DFT results

An O atom (bonded to 2 In and 1 Ga; 3.13 Å from the defect) at an O vacancy (charge 0; the missing O was bonded to 2 In and 1 Ga; nearest metals Ga at 1.7 Å, In at 2.0 Å, In at 2.5 Å, Zn at 2.9 Å and In at 3.0 Å) in amorphous InGaZnO₄ cooled from the melt at 270 K/ps was studied in DFT-r2SCAN (remark: not checked against measurements; a learned potential made the glass; with the core hole its sign may differ), where its O 1s XPS binding energy shift (initial-state approximation) referenced to the mean of all O sites in the defect-free film equals 0.07 eV and its O 1s binding energy shift in the initial-state approximation, relative to the same atom without the defect equals -0.08 eV.